[SevenNet-l3i5 (machine-learned potential)] Pb2TiSnO6 (Pmm2, orthorhombic): enthalpy of formation = -1.84 eV per atom